Computed values

* amorphous InGaZnO4 of low density (5.24 g/cm³), Zn atom (bonded to 4 O; 3.47 Å from the defect) at an O vacancy holding one H (charge -1; as H on metal; the missing O was bonded to 2 Ga and 2 Zn; nearest metals Ga at 1.8 Å, Zn at 2.5 Å, Ga at 2.9 Å, In at 3.3 Å and Zn at 3.5 Å): HSE06 on r²SCAN geometries (remark: such values missed their lab check; a learned potential made the glass; it may ionize in a larger cell; metals trap two of the electrons, and in HSE06 such forms are almost never as stable as charge +1; includes a lasting rearrangement of the glass) quadrupole coupling C_Q of ⁶⁷Zn -34.3 MHz